Simulation summary

1. O-deficient site (V_O) with added Cl close to the a-Al2O3/a-InGaZnO4 interface, within non-crystalline InGaZnO4, 2.4 Å from interface no. 1: HSE06 (remark: one site in one model; a nearby site is lower; a lower state of another sort isn't counted; a lower structure may be missing; not checked against measurements) defect passivation energy, Cl2 molecule reference, mid-gap Fermi level of amorphous InGaZnO4 (negative = energy released) -0.94 eV, reaction energy for passivating the defect with HCl and liberating 1/2 H2, Fermi level at the middle of the amorphous InGaZnO4 band gap (exothermic negative) 0.04 eV
2. an O vacancy with added Cl near the interface of amorphous SiO2 on amorphous InGaZnO4, 2.2 Å into the amorphous InGaZnO4 from interface 1: HSE06 (remark: one site in one model; a lower structure may be missing; not checked against measurements) defect passivation energy, Cl2 molecule reference, mid-gap Fermi level of amorphous InGaZnO4 (negative = energy released) -1.14 eV, reaction energy for passivating the defect with HCl and liberating 1/2 H2, Fermi level at the middle of the amorphous InGaZnO4 band gap (exothermic negative) -0.16 eV